First-principles data

Ca4Al6O12Te in I-43m by r2SCAN => total magnetic moment per atom 0.00 Bohr magnetons per atom
Cu3Pd4La2 in Cmce by r2SCAN => total magnetic moment per atom 0.00 Bohr magnetons per atom
Ni4LuAs2 in P4_2/mnm by r2SCAN => total magnetic moment per atom 0.00 Bohr magnetons per atom
Sr3In2Ge in Cmcm by r2SCAN+rVV10 => total magnetic moment per atom 0.00 Bohr magnetons per atom
Ta2Hf2C3 in R-3m by r2SCAN => total magnetic moment per atom 0.00 Bohr magnetons per atom
YBiTe in P4/nmm by r2SCAN+rVV10 => total magnetic moment per atom 0.00 Bohr magnetons per atom
SnMg2GeP4 in I-4 by r2SCAN+rVV10 => total magnetic moment per atom 0.00 Bohr magnetons per atom
Pd6Na2P in Fm-3m by r2SCAN => total magnetic moment per atom 0.00 Bohr magnetons per atom
InCd2Pd in F-43m by r2SCAN => total magnetic moment per atom 0.00 Bohr magnetons per atom
Rb2Te3 in Pnma by HSE06 => total magnetic moment per atom 0.00 Bohr magnetons per atom
cubic Ti3Zn2O8 by r2SCAN+U => total magnetic moment per atom 0.00 Bohr magnetons per atom
Pr2Ni3Rh in R-3m by r2SCAN (remark: 4f moments left out) => total magnetic moment per atom 0.00 Bohr magnetons per atom
orthorhombic perovskite ScLaO3 by r2SCANh => total magnetic moment per atom 0.00 Bohr magnetons per atom
Ag3PSe4 in Pmn2_1 by r2SCAN+rVV10 => total magnetic moment per atom 0.00 Bohr magnetons per atom
SrAs2O6 in P6_3/mcm by r2SCAN+rVV10 => total magnetic moment per atom 0.00 Bohr magnetons per atom
AlCo4Fe in C2/m by r2SCAN => total magnetic moment per atom 1.61 Bohr magnetons per atom
LaTh3N4 in Cmmm by r2SCAN => total magnetic moment per atom 0.00 Bohr magnetons per atom
Ge2Se3 in P-31m by vdW-DF-cx => total magnetic moment per atom 0.00 Bohr magnetons per atom
Ni6P7O24 in P2_1/m by r2SCAN+U (remark: the magnetic order is undecided) => total magnetic moment per atom 0.32 Bohr magnetons per atom
Al3Fe8 in R-3m by r2SCAN => total magnetic moment per atom 1.80 Bohr magnetons per atom
tetragonal Fe2B in I4/mcm by r2SCAN => total magnetic moment per atom 1.55 Bohr magnetons per atom [measured: saturation moment per atom = 1.28 μB (Al2Cu type, bulk magnetic measurements)]
Mo2InLiO8 in C2/c by r2SCAN => total magnetic moment per atom 0.00 Bohr magnetons per atom
MnIrBr6 in R-3 by r2SCAN => total magnetic moment per atom 0.50 Bohr magnetons per atom
GaRbI3 in P2_1/c by r2SCAN => total magnetic moment per atom 0.00 Bohr magnetons per atom
Bi7La3 in Cmmm by r2SCAN => total magnetic moment per atom 0.00 Bohr magnetons per atom
InLa2 in P6_3/mmc by PBEsol => total magnetic moment per atom 0.00 Bohr magnetons per atom
Ca4SiAs in I4mm by r2SCAN+rVV10 (remark: the magnetic order is undecided) => total magnetic moment per atom 0.17 Bohr magnetons per atom
beta-Mg2Si by r2SCANh => total magnetic moment per atom 0.00 Bohr magnetons per atom
MoRh2O6 in P4_2/mnm by r2SCAN => total magnetic moment per atom 0.00 Bohr magnetons per atom
Co3Cr in P-6m2 by r2SCAN => total magnetic moment per atom 1.05 Bohr magnetons per atom
BiPb2Te2Se2 in C2/m by r2SCAN+rVV10 => total magnetic moment per atom 0.00 Bohr magnetons per atom
Ni2VP3 in Pnma by r2SCAN => total magnetic moment per atom 0.00 Bohr magnetons per atom